{"compound": "non-crystalline In–Ga–Zn oxide with [In]:[Ga]:[Zn] = 2:3:1", "system": "O atom (neighbours Ga at 1.94 Å (which has 4 O), Zn at 2.05 Å (4 O), In at 2.20 Å (6 O), In at 2.22 Å (5 O); 2.48 Å from the defect) at an O vacancy holding one H (charge -1; as H on metal; the missing O was bonded to 1 In and 2 Ga; nearest metals In at 1.8 Å, Ga at 1.8 Å, Ga at 2.4 Å, Zn at 2.8 Å and In at 2.9 Å)", "method": "r²SCAN", "remark": "not checked against measurements; a learned potential made the glass; metals trap two of the electrons, and in HSE06 such forms are almost never as stable as charge +1; without the cell's charged background, about 0.2 eV higher per unit of positive charge; with the core hole its sign may differ", "initial-state O 1s binding-energy shift (relative to its element's mean in the defect-free film) [eV]": -0.45, "initial-state O 1s binding-energy shift (relative to the same atom without the defect) [eV]": -0.53}
{"compound": "amorphous Ga-Zn mixed oxide with a molar Ga-to-Zn ratio of 5:1", "system": "O atom (bonded to 3 Ga; to 4 Ga without the defect; 2.45 Å from the defect) at an O vacancy (charge 0; the missing O was bonded to 3 Ga; nearest metals Ga at 1.4 Å, Ga at 1.6 Å, Ga at 2.0 Å, Ga at 2.8 Å and Zn at 3.1 Å)", "method": "r²SCAN", "remark": "not checked against measurements; a learned potential made the glass; with the core hole its sign may differ", "initial-state O 1s binding-energy shift (relative to its element's mean in the defect-free film) [eV]": 0.52, "initial-state O 1s binding-energy shift (relative to the same atom without the defect) [eV]": 0.23}
{"compound": "non-crystalline In–Ga–Zn oxide with [In]:[Ga]:[Zn] = 1:2:1", "system": "O atom (bonded to 3 In and 1 Ga; 3.74 Å from the defect) at an O vacancy holding two H (charge 0; as two H on metals; the missing O was bonded to 2 Ga and 1 Zn; nearest metals Zn at 1.7 Å, Ga at 1.9 Å, Ga at 2.1 Å, Ga at 3.1 Å and Zn at 3.3 Å)", "method": "r²SCAN", "remark": "not checked against measurements; a learned potential made the glass; with the core hole its sign may differ", "initial-state O 1s binding-energy shift (relative to its element's mean in the defect-free film) [eV]": 0.22, "initial-state O 1s binding-energy shift (relative to the same atom without the defect) [eV]": 0.02}
{"compound": "amorphous In-Ga mixed oxide with a molar In-to-Ga ratio of 2:1", "system": "O atom (bonded to 1 In and 2 Ga; 3.14 Å from the defect) at an O vacancy (charge 0; the missing O was bonded to 2 In and 2 Ga; nearest metals In at 1.7 Å, Ga at 1.7 Å, In at 2.1 Å, Ga at 2.9 Å and Ga at 3.6 Å)", "method": "r²SCAN", "remark": "not checked against measurements; a learned potential made the glass; includes a lasting rearrangement of the glass; with the core hole its sign may differ", "initial-state O 1s binding-energy shift (relative to its element's mean in the defect-free film) [eV]": 0.01, "initial-state O 1s binding-energy shift (relative to the same atom without the defect) [eV]": -0.06}
{"compound": "amorphous Ga-Zn oxide (Ga:Zn = 1:1)", "system": "O atom (bonded to 1 Ga and 2 Zn; 3.04 Å from the defect) at an O vacancy holding one H (charge -1; as H on metal; the missing O was bonded to 2 Ga and 1 Zn; nearest metals Zn at 1.7 Å, Ga at 1.7 Å, Ga at 2.1 Å, Zn at 3.4 Å and Ga at 3.5 Å)", "method": "r²SCAN", "remark": "not checked against measurements; a learned potential made the glass; metals trap two of the electrons; without the cell's charged background, about 0.2 eV higher per unit of positive charge; with the core hole its sign may differ", "initial-state O 1s binding-energy shift (relative to its element's mean in the defect-free film) [eV]": -0.64, "initial-state O 1s binding-energy shift (relative to the same atom without the defect) [eV]": 0.00}
{"compound": "amorphous Ga-Zn mixed oxide with a molar Ga-to-Zn ratio of 2:1", "system": "O atom (bonded to 3 Ga; 3.40 Å from the defect) at an O vacancy holding one H (charge -1; as H on metal; the missing O was bonded to 2 Ga and 1 Zn; nearest metals Ga at 1.6 Å, Zn at 1.8 Å, Ga at 3.1 Å, Zn at 3.4 Å and Ga at 3.5 Å)", "method": "r²SCAN", "remark": "not checked against measurements; a learned potential made the glass; metals trap two of the electrons; without the cell's charged background, about 0.2 eV higher per unit of positive charge; with the core hole its sign may differ", "initial-state O 1s binding-energy shift (relative to its element's mean in the defect-free film) [eV]": -0.23, "initial-state O 1s binding-energy shift (relative to the same atom without the defect) [eV]": -0.20}